Compound & System & Functional & Remark & Result \\
\hline
Si4O5N2-covered Si(001) & Si atom (bonded to 1 O at 1.60 Å and 3 N at 1.69 to 1.89 Å; 0.0 Å from the defect's centre; 1.4 Å into the amorphous Si4O5N2 from the interface) at a Si dangling bond (backed by two N and one O) (charge +1; 1.4 Å into the amorphous Si4O5N2 from the interface) in a stack & r2SCAN ΔSCF on HSE06 geometries & atoms' shifts narrowly missed their lab check; one small model of the interface; the frozen core made Si's shifts 12% too large in test molecules; includes this model's interface dipole & Si 2p binding energy shift with respect to the average in the interior of defect-free silicon 4.20 eV \\
m-HfO2(001) on a-SiO2 & Si atom (bonded to 1 H at 1.55 Å and 3 O at 1.60 to 1.63 Å; bonded to the added H; 0.8 Å into the amorphous SiO2 from the interface) at an O vacancy with added 2 H (charge +2; 0.1 Å into the monoclinic HfO2 from the interface) in a stack & PBEsol ΔSCF on HSE06 geometries & atoms' shifts narrowly missed their lab check; one small model of the interface; the frozen core made Si's shifts 12% too large in test molecules & Si 2p core-level shift relative to the same atom in the defect-free structure 0.69 eV; initial-state contribution to the Si 2p core-level shift relative to the same atom without the defect 0.83 eV; final-state contribution to the Si 2p core-level shift relative to the same atom without the defect -0.14 eV \\
SiO2 on (001)-oriented Si0.75Ge0.25 strained to match the silicon lattice & Si atom (bonded to 1 O at 1.66 Å, 2 Si at 2.36 to 2.60 Å and 1 Ge at 2.40 Å; 1.4 Å from the defect's centre; 0.8 Å into the Si0.75Ge0.25 from the interface) at an O vacancy (charge 0; 0.3 Å into the Si0.75Ge0.25 from the interface) in a stack & HSE06 ΔSCF & atoms' shifts narrowly missed their lab check; one small model of the interface; the alloy is an ordered stand-in; the frozen core made Si's shifts 12% too large in test molecules & Si 2p core-level shift relative to the same atom in the defect-free structure -0.61 eV \\
4H-SiC & N(C)-N(i) associate, 4H polytype, charge 0, on the C site with 4 Si at 1.88 to 1.90 Å, atom: Si with 1 N at 1.69 Å and 3 C at 1.85 to 1.88 Å, 1.7 Å from the defect & r2SCAN ΔSCF & such values missed their lab check; the frozen core may make Si's shifts 10 to 20% too large & Si 2p core-level shift relative to the same site in the perfect crystal -0.07 eV; Si 2p core-level binding energy shift relative to the average over Si sites in the perfect crystal -0.06 eV; initial-state contribution to the Si 2p core-level shift relative to the same site in the perfect crystal -0.20 eV; final-state term of the Si 2p CLS (referenced to the equivalent site in the defect-free bulk) 0.13 eV \\
SiO2/Si(001) (model 2) & Si atom (bonded to 1 O at 1.69 Å and 3 Si at 2.35 to 2.45 Å; 1.7 Å from the defect's centre; 2.6 Å into the Si from the interface) at a regular Si-Si bond with added S (charge 0; 1.6 Å into the Si from the interface) in a stack & HSE06 ΔSCF & atoms' shifts narrowly missed their lab check; one small model of the interface; the passivant doesn't stay bonded at the defect; the named bond stays whole, and another breaks; the frozen core made Si's shifts 12% too large in test molecules & Si 2p core-level shift relative to the same atom in the defect-free structure 0.00 eV \\
c-Si & N(Si), charge +1, atom: Si with 1 N at 2.02 Å and 3 Si at 2.41 Å, 2.0 Å from the defect & PBEsol ΔSCF on r2SCAN geometries & such values missed their lab check; one k-point can split like atoms by about 0.3 eV; the frozen core may make Si's shifts 10 to 20% too large; less sure, as charge may have moved towards the hole & change in silicon 2p binding energy from its perfect-crystal value 1.31 eV \\
Si(001)/SiO2/HfO2 stack & Si atom (bonded to 1 H at 1.47 Å, 2 O at 1.62 to 1.63 Å and 1 Si at 2.39 Å; bonded to the added H; 0.1 Å into the amorphous SiO2 from the Si/SiO2 interface at the channel's upper face) at interstitial H (charge +1; 1.3 Å into the amorphous SiO2 from the Si/SiO2 interface at the channel's upper face) in a stack & HSE06 ΔSCF & atoms' shifts narrowly missed their lab check; one small model of the interface; the frozen core made Si's shifts 12% too large in test molecules & Si 2p core-level shift relative to the same atom in the defect-free structure 0.56 eV \\
Si3N4 with an overlayer of SiO2 (model 2) & Si atom (bonded to 1 O at 1.64 Å and 3 N at 1.74 to 1.81 Å; 0.9 Å into the amorphous Si3N4 from the interface) in a stack & PBEsol ΔSCF on HSE06 geometries & atoms' shifts narrowly missed their lab check; one small model of the interface; the frozen core made Si's shifts 12% too large in test molecules & ΔBE(Si 2p) vs. the amorphous Si3N4 interior mean 0.95 eV; initial-state Si 2p CLS (vs. a-Si3N4 interior average) 0.81 eV; screening contribution to the Si 2p binding energy shift relative to the average in the amorphous Si3N4 interior 0.14 eV \\